First-principles data

At the r²SCAN+D4 level, tetragonal Ta$_{3}$S$_{2}$ (I4/mmm) shows an energy of formation of -0.8 eV/atom.
At the hybrid DFT (HSE06) level, tetragonal double perovskite GaSr$_{2}$SbO$_{6}$ shows an energy of formation of -2.3 eV/atom.
According to DFT (r2SCAN), trigonal Na$_{2}$SO$_{3}$ (P-3) (spin-restricted) has an energy of formation of -1.8 eV/atom. Experiment gives Na2SO3 (P-3) a formation enthalpy of -1100.8 kJ/mol (298 K).
At the r²SCAN+rVV10 level, LaP3O9 (C2221) shows an energy of formation of -2.8 eV/atom.
According to r²SCAN+D4, trigonal Th$_{2}$Dy (P-3m1) has an energy of formation of 0.0 eV/atom.
According to DFT-PBEsol, Hf15RuGe16 (Cm) has an energy of formation of -0.6 eV/atom.
According to DFT (r2SCAN), Ta2V3Mn (P63/mmc) has an energy of formation of -0.2 eV/atom.
At the DFT (r2SCAN) level, monoclinic Lu$_{11}$Y$_{12}$PdO$_{48}$ (Cm) shows an energy of formation of -3.1 eV/atom.
According to r²SCANh, rhombohedral Sn$_{15}$HfMg$_{16}$O$_{48}$ (R3) has an energy of formation of -2.4 eV/atom.
At the DFT (r2SCAN) level, orthorhombic GaLa$_{2}$Se (Cmcm) shows an energy of formation of -1.5 eV/atom.
According to DFT (r2SCAN), orthorhombic Mo$_{7}$Sc$_{16}$AgO$_{48}$ (Fmmm) has an energy of formation of -2.9 eV/atom.
At the DFT (r2SCAN) level, orthorhombic GaZrGe (Cmcm) shows an energy of formation of -0.6 eV/atom.
At the DFT (r2SCAN) level, orthorhombic WBa$_{3}$N$_{4}$ (Pbca) shows an energy of formation of -1.1 eV/atom.
According to r²SCAN+rVV10, orthorhombic Ga$_{2}$BaSe$_{4}$ (Cccm) has an energy of formation of -1.3 eV/atom.
At the DFT (r2SCAN) level, Na2Sn(C2O4)2 (C2/c) shows an energy of formation of -1.5 eV/atom.
According to DFT (r2SCAN), rhombohedral ordered Mg$_{0.5}$Zn$_{0.5}$Se$_{0.5}$S$_{0.5}$ (R3m) has an energy of formation of -1.2 eV/atom.